| Crystal | Case | Functional | Length of the new Si-Si bond in the product (shortest of 3) [Å] | Length of the new Si-Si bond in the product (longest of 3) [Å] | Product-state length of the newly formed Si–H bond [Å] |
|---|---|---|---|---|---|
| p(2×2) asymmetric-dimer structure of clean Si(100) | reaction Si3H8 → Si2H5* + SiH3*, cell footprint 1.18 nm² | r2SCAN+rVV10 | 2.31 | 2.34 | 1.62 |